Simulation summary

With SevenNet-l3i5 (machine-learned potential), we obtain for NiCu₄Al₂ [R3̄m] (ε_[112̄0] = +0.8%, uniaxial) a volume of 13 Å³ per atom.